DFT results

strontium zirconium oxide Sr₂Zr₇O₁₆ (R3̄), holes; r²SCAN + spin-orbit coupling; Seebeck coefficient at 900 K (doping 1e+18 per cm³) 775 μV/K; Seebeck coefficient at 900 K (doping 1e+19 per cm³) 577 μV/K; Seebeck coefficient at 900 K (doping 1e+20 per cm³) 379 μV/K; Seebeck coefficient at 900 K (doping 1e+21 per cm³) 189 μV/K
β-LaS₂, holes; HSE06 + spin-orbit coupling; Seebeck coefficient at 900 K (doping 1e+18 per cm³) 693 μV/K; Seebeck coefficient at 900 K (doping 1e+19 per cm³) 497 μV/K; Seebeck coefficient at 900 K (doping 1e+20 per cm³) 299 μV/K; Seebeck coefficient at 900 K (doping 1e+21 per cm³) 106 μV/K
MgGeO₃ (P2₁/m), holes; HSE06 + spin-orbit coupling; Seebeck coefficient at 900 K (doping 1e+18 per cm³) 886 μV/K; Seebeck coefficient at 900 K (doping 1e+19 per cm³) 688 μV/K; Seebeck coefficient at 900 K (doping 1e+20 per cm³) 489 μV/K; Seebeck coefficient at 900 K (doping 1e+21 per cm³) 292 μV/K
Sr₂Ca₂BiSbO (I4mm), holes; HSE06 + spin-orbit coupling; Seebeck coefficient at 900 K (doping 1e+18 per cm³) 527 μV/K; Seebeck coefficient at 900 K (doping 1e+19 per cm³) 351 μV/K; Seebeck coefficient at 900 K (doping 1e+20 per cm³) 170 μV/K; Seebeck coefficient at 900 K (doping 1e+21 per cm³) 49 μV/K
413 MAX phase AlTi₄N₃, holes; HSE06 + spin-orbit coupling; Seebeck coefficient at 900 K (doping 1e+18 per cm³) -33 μV/K; Seebeck coefficient at 900 K (doping 1e+19 per cm³) -33 μV/K; Seebeck coefficient at 900 K (doping 1e+20 per cm³) -30 μV/K; Seebeck coefficient at 900 K (doping 1e+21 per cm³) -11 μV/K
calcium zirconium oxide CaZr₄O₉ (C2/m), holes; HSE06 + spin-orbit coupling; Seebeck coefficient at 900 K (doping 1e+18 per cm³) 805 μV/K; Seebeck coefficient at 900 K (doping 1e+19 per cm³) 607 μV/K; Seebeck coefficient at 900 K (doping 1e+20 per cm³) 410 μV/K; Seebeck coefficient at 900 K (doping 1e+21 per cm³) 228 μV/K
strontium titanium oxide SrTi₂O₅ (Cmcm), holes; r²SCAN + spin-orbit coupling; Seebeck coefficient at 900 K (doping 1e+18 per cm³) 754 μV/K; Seebeck coefficient at 900 K (doping 1e+19 per cm³) 556 μV/K; Seebeck coefficient at 900 K (doping 1e+20 per cm³) 358 μV/K; Seebeck coefficient at 900 K (doping 1e+21 per cm³) 171 μV/K
Ag2SiS3 (P21/c), electrons; HSE06 + spin-orbit coupling; Seebeck coefficient at 900 K (doping 1e+18 per cm³) -473 μV/K; Seebeck coefficient at 900 K (doping 1e+19 per cm³) -279 μV/K; Seebeck coefficient at 900 K (doping 1e+20 per cm³) -116 μV/K
Al₂GeS (I4̄2d), holes; HSE06 + spin-orbit coupling; Seebeck coefficient at 900 K (doping 1e+18 per cm³) 810 μV/K; Seebeck coefficient at 900 K (doping 1e+19 per cm³) 612 μV/K; Seebeck coefficient at 900 K (doping 1e+20 per cm³) 415 μV/K; Seebeck coefficient at 900 K (doping 1e+21 per cm³) 226 μV/K
lanthanum tin oxide La₂SnO₅ (Pbam), holes; r²SCAN + spin-orbit coupling; Seebeck coefficient at 900 K (doping 1e+18 per cm³) 786 μV/K; Seebeck coefficient at 900 K (doping 1e+19 per cm³) 588 μV/K; Seebeck coefficient at 900 K (doping 1e+20 per cm³) 390 μV/K; Seebeck coefficient at 900 K (doping 1e+21 per cm³) 197 μV/K
CaGe₃S₄ (Cmcm), holes; HSE06 + spin-orbit coupling; Seebeck coefficient at 900 K (doping 1e+18 per cm³) 462 μV/K; Seebeck coefficient at 900 K (doping 1e+19 per cm³) 270 μV/K; Seebeck coefficient at 900 K (doping 1e+20 per cm³) 118 μV/K
CoPS (Pbca), electrons; r²SCAN + spin-orbit coupling (remark: The undoped crystal's own electrons and holes change the coefficient by 10 μV/K or more up to 10¹⁸ per cm³ at 900 K, and the second set's often at heavier doping and lower temperature too. Those values hang on the gap, and on giving electrons and holes the same relaxation time. r2SCAN usually makes a gap too narrow. HSE06 gives these bands a gap of 1.88 eV); Seebeck coefficient at 900 K (doping 1e+18 per cm³) -670 μV/K; Seebeck coefficient at 900 K (doping 1e+19 per cm³) -609 μV/K; Seebeck coefficient at 900 K (doping 1e+20 per cm³) -413 μV/K; Seebeck coefficient at 900 K (doping 1e+21 per cm³) -224 μV/K
LaAgO3 (Pbcm), electrons; r²SCAN + spin-orbit coupling (remark: The undoped crystal's own electrons and holes change the coefficient by 10 μV/K or more up to 10¹⁸ per cm³ at 900 K, and the second set's often at heavier doping and lower temperature too. Those values hang on the gap, and on giving electrons and holes the same relaxation time. r2SCAN usually makes a gap too narrow. HSE06 gives these bands a gap of 2.71 eV); Seebeck coefficient at 900 K (doping 1e+18 per cm³) -818 μV/K; Seebeck coefficient at 900 K (doping 1e+19 per cm³) -642 μV/K; Seebeck coefficient at 900 K (doping 1e+20 per cm³) -444 μV/K; Seebeck coefficient at 900 K (doping 1e+21 per cm³) -249 μV/K
stannite-type Cu₂ZnSiTe₄, holes; r²SCAN + spin-orbit coupling (remark: The undoped crystal's own electrons and holes change the coefficient by 10 μV/K or more up to 10¹⁹ per cm³ at 600 K and up to 10¹⁹ at 900 K, and the second set's often at heavier doping and lower temperature too. Those values, of which some even have their sign reversed, hang on the gap, and on giving electrons and holes the same relaxation time. r2SCAN usually makes a gap too narrow. HSE06 gives these bands a gap of 0.84 eV); Seebeck coefficient at 900 K (doping 1e+18 per cm³) -51 μV/K; Seebeck coefficient at 900 K (doping 1e+19 per cm³) 186 μV/K; Seebeck coefficient at 900 K (doping 1e+20 per cm³) 224 μV/K; Seebeck coefficient at 900 K (doping 1e+21 per cm³) 103 μV/K
potassium yttrium copper sulfide KY₂CuS₄ (Cmcm), holes; r²SCAN + spin-orbit coupling (remark: The undoped crystal's own electrons and holes change the coefficient by 10 μV/K or more up to 10¹⁸ per cm³ at 900 K, and the second set's often at heavier doping and lower temperature too. Those values hang on the gap, and on giving electrons and holes the same relaxation time. r2SCAN usually makes a gap too narrow. HSE06 gives these bands a gap of 1.94 eV); Seebeck coefficient at 900 K (doping 1e+18 per cm³) 669 μV/K; Seebeck coefficient at 900 K (doping 1e+19 per cm³) 532 μV/K; Seebeck coefficient at 900 K (doping 1e+20 per cm³) 338 μV/K; Seebeck coefficient at 900 K (doping 1e+21 per cm³) 170 μV/K
cesium palladium carbide Cs₂PdC₂ (P3̄m1), electrons; r²SCAN + spin-orbit coupling; Seebeck coefficient at 900 K (doping 1e+18 per cm³) -723 μV/K; Seebeck coefficient at 900 K (doping 1e+19 per cm³) -525 μV/K; Seebeck coefficient at 900 K (doping 1e+20 per cm³) -330 μV/K; Seebeck coefficient at 900 K (doping 1e+21 per cm³) -148 μV/K
LiOH·H₂O (C2/m), holes; HSE06 + spin-orbit coupling; Seebeck coefficient at 900 K (doping 1e+18 per cm³) 881 μV/K; Seebeck coefficient at 900 K (doping 1e+19 per cm³) 683 μV/K; Seebeck coefficient at 900 K (doping 1e+20 per cm³) 485 μV/K; Seebeck coefficient at 900 K (doping 1e+21 per cm³) 287 μV/K
P₂O₅ (Fdd2), holes; r²SCAN + spin-orbit coupling (remark: The holes are so heavy that they may hop rather than move in bands, which the calculation assumes); Seebeck coefficient at 900 K (doping 1e+18 per cm³) 914 μV/K; Seebeck coefficient at 900 K (doping 1e+19 per cm³) 715 μV/K; Seebeck coefficient at 900 K (doping 1e+20 per cm³) 517 μV/K; Seebeck coefficient at 900 K (doping 1e+21 per cm³) 320 μV/K
SrCuScSe₂S (Cmcm), electrons; r²SCAN + spin-orbit coupling (remark: The undoped crystal's own electrons and holes change the coefficient by 10 μV/K or more up to 10¹⁸ per cm³ at 900 K, and the second set's often at heavier doping and lower temperature too. Those values hang on the gap, and on giving electrons and holes the same relaxation time. r2SCAN usually makes a gap too narrow. HSE06 gives these bands a gap of 1.57 eV); Seebeck coefficient at 900 K (doping 1e+18 per cm³) -546 μV/K; Seebeck coefficient at 900 K (doping 1e+19 per cm³) -415 μV/K; Seebeck coefficient at 900 K (doping 1e+20 per cm³) -228 μV/K; Seebeck coefficient at 900 K (doping 1e+21 per cm³) -89 μV/K
strontium bismuth aluminum sulfide Sr₂BiAlS₅ (Cmc2₁), electrons; r²SCAN + spin-orbit coupling; Seebeck coefficient at 900 K (doping 1e+18 per cm³) -674 μV/K; Seebeck coefficient at 900 K (doping 1e+19 per cm³) -476 μV/K; Seebeck coefficient at 900 K (doping 1e+20 per cm³) -278 μV/K; Seebeck coefficient at 900 K (doping 1e+21 per cm³) -84 μV/K
strontium calcium antimonide Sr₂Ca₃Sb₄ (P2₁/c), electrons; r²SCAN + spin-orbit coupling (remark: The undoped crystal's own electrons and holes change the coefficient by 10 μV/K or more up to 10¹⁸ per cm³ at 300 K, up to 10²⁰ at 600 K and up to 10²⁰ at 900 K, and the second set's often at heavier doping and lower temperature too. Those values hang on the gap, and on giving electrons and holes the same relaxation time. r2SCAN usually makes a gap too narrow. HSE06 gives these bands a gap of 0.52 eV); Seebeck coefficient at 900 K (doping 1e+18 per cm³) -94 μV/K; Seebeck coefficient at 900 K (doping 1e+19 per cm³) -106 μV/K; Seebeck coefficient at 900 K (doping 1e+20 per cm³) -190 μV/K; Seebeck coefficient at 900 K (doping 1e+21 per cm³) -145 μV/K
Sc4Ti3O12 (P1), holes; HSE06 + spin-orbit coupling; Seebeck coefficient at 900 K (doping 1e+18 per cm³) 825 μV/K; Seebeck coefficient at 900 K (doping 1e+19 per cm³) 626 μV/K; Seebeck coefficient at 900 K (doping 1e+20 per cm³) 428 μV/K; Seebeck coefficient at 900 K (doping 1e+21 per cm³) 230 μV/K
potassium silver selenide KAgSe (P4/nmm), holes; r²SCAN + spin-orbit coupling (remark: The undoped crystal's own electrons and holes change the coefficient by 10 μV/K or more up to 10¹⁸ per cm³ at 900 K, and the second set's often at heavier doping and lower temperature too. Those values hang on the gap, and on giving electrons and holes the same relaxation time. r2SCAN usually makes a gap too narrow. HSE06 gives these bands a gap of 1.34 eV); Seebeck coefficient at 900 K (doping 1e+18 per cm³) 480 μV/K; Seebeck coefficient at 900 K (doping 1e+19 per cm³) 514 μV/K; Seebeck coefficient at 900 K (doping 1e+20 per cm³) 321 μV/K; Seebeck coefficient at 900 K (doping 1e+21 per cm³) 142 μV/K
zinc indium sulfide Zn₂In₂S₅ (R3m), holes; r²SCAN + spin-orbit coupling (remark: The undoped crystal's own electrons and holes change the coefficient by 10 μV/K or more up to 10¹⁹ per cm³ at 600 K and up to 10¹⁹ at 900 K, and the second set's often at heavier doping and lower temperature too. Those values, of which some even have their sign reversed, hang on the gap, and on giving electrons and holes the same relaxation time. r2SCAN usually makes a gap too narrow. HSE06 gives these bands a gap of 0.85 eV); Seebeck coefficient at 900 K (doping 1e+18 per cm³) -96 μV/K; Seebeck coefficient at 900 K (doping 1e+19 per cm³) 133 μV/K; Seebeck coefficient at 900 K (doping 1e+20 per cm³) 243 μV/K; Seebeck coefficient at 900 K (doping 1e+21 per cm³) 62 μV/K
CuAu-ordered Ga₂SbAs (P4̄m2), electrons; HSE06 + spin-orbit coupling; Seebeck coefficient at 900 K (doping 1e+18 per cm³) -324 μV/K; Seebeck coefficient at 900 K (doping 1e+19 per cm³) -261 μV/K; Seebeck coefficient at 900 K (doping 1e+20 per cm³) -127 μV/K
KYGeS₄ (P2₁), electrons; HSE06 + spin-orbit coupling; Seebeck coefficient at 900 K (doping 1e+18 per cm³) -716 μV/K; Seebeck coefficient at 900 K (doping 1e+19 per cm³) -518 μV/K; Seebeck coefficient at 900 K (doping 1e+20 per cm³) -320 μV/K; Seebeck coefficient at 900 K (doping 1e+21 per cm³) -126 μV/K
bismuth magnesium tin oxide Bi₂MgSnO₆ (R3), electrons; r²SCAN + spin-orbit coupling; Seebeck coefficient at 900 K (doping 1e+18 per cm³) -719 μV/K; Seebeck coefficient at 900 K (doping 1e+19 per cm³) -521 μV/K; Seebeck coefficient at 900 K (doping 1e+20 per cm³) -324 μV/K; Seebeck coefficient at 900 K (doping 1e+21 per cm³) -139 μV/K
Ca₂GaGeP (P2₁/m), electrons; r²SCAN + spin-orbit coupling (remark: The undoped crystal's own electrons and holes change the coefficient by 10 μV/K or more up to 10¹⁹ per cm³ at 300 K, up to 10²⁰ at 600 K and up to 10²⁰ at 900 K, and the second set's often at heavier doping and lower temperature too. Those values, of which some even have their sign reversed, hang on the gap, and on giving electrons and holes the same relaxation time. r2SCAN usually makes a gap too narrow. HSE06 gives these bands a gap of 0.34 eV); Seebeck coefficient at 900 K (doping 1e+18 per cm³) 35 μV/K; Seebeck coefficient at 900 K (doping 1e+19 per cm³) 23 μV/K; Seebeck coefficient at 900 K (doping 1e+20 per cm³) -93 μV/K; Seebeck coefficient at 900 K (doping 1e+21 per cm³) -115 μV/K
Sb₂SeS₂ (R3̄m), electrons; r²SCAN + spin-orbit coupling (remark: The undoped crystal's own electrons and holes change the coefficient by 10 μV/K or more up to 10¹⁸ per cm³ at 600 K and up to 10¹⁹ at 900 K, and the second set's often at heavier doping and lower temperature too. Those values hang on the gap, and on giving electrons and holes the same relaxation time. r2SCAN usually makes a gap too narrow. HSE06 gives these bands a gap of 0.76 eV); Seebeck coefficient at 900 K (doping 1e+18 per cm³) -107 μV/K; Seebeck coefficient at 900 K (doping 1e+19 per cm³) -267 μV/K; Seebeck coefficient at 900 K (doping 1e+20 per cm³) -158 μV/K; Seebeck coefficient at 900 K (doping 1e+21 per cm³) -115 μV/K
As₂Se₂S (C2/m), electrons; r²SCAN + spin-orbit coupling (remark: The undoped crystal's own electrons and holes change the coefficient by 10 μV/K or more up to 10¹⁸ per cm³ at 900 K, and the second set's often at heavier doping and lower temperature too. Those values hang on the gap, and on giving electrons and holes the same relaxation time. r2SCAN usually makes a gap too narrow. HSE06 gives these bands a gap of 1.08 eV); Seebeck coefficient at 900 K (doping 1e+18 per cm³) -385 μV/K; Seebeck coefficient at 900 K (doping 1e+19 per cm³) -392 μV/K; Seebeck coefficient at 900 K (doping 1e+20 per cm³) -215 μV/K; Seebeck coefficient at 900 K (doping 1e+21 per cm³) -87 μV/K
2H delafossite CuInO₂, electrons; r²SCAN + spin-orbit coupling (remark: The undoped crystal's own electrons and holes change the coefficient by 10 μV/K or more up to 10¹⁸ per cm³ at 600 K and up to 10¹⁹ at 900 K, and the second set's often at heavier doping and lower temperature too. Those values hang on the gap, and on giving electrons and holes the same relaxation time. r2SCAN usually makes a gap too narrow. HSE06 gives these bands a gap of 1.68 eV); Seebeck coefficient at 900 K (doping 1e+18 per cm³) -239 μV/K; Seebeck coefficient at 900 K (doping 1e+19 per cm³) -296 μV/K; Seebeck coefficient at 900 K (doping 1e+20 per cm³) -171 μV/K
rubidium lanthanum fluoride RbLaF₄ (Pnma), electrons; r²SCAN + spin-orbit coupling (remark: The electrons are so heavy that they may hop rather than move in bands, which the calculation assumes); Seebeck coefficient at 900 K (doping 1e+18 per cm³) -939 μV/K; Seebeck coefficient at 900 K (doping 1e+19 per cm³) -741 μV/K; Seebeck coefficient at 900 K (doping 1e+20 per cm³) -542 μV/K; Seebeck coefficient at 900 K (doping 1e+21 per cm³) -344 μV/K